F2Sr [Fm-3m], fluorite, sheared on the (001) plane in the [100] direction, all other stresses relaxed to zero; DFT-r2SCAN (remark: past the first instability in r2SCAN); distance between the F-F neighbours that the load stretches most (at 49% shear strain) 3.502 Å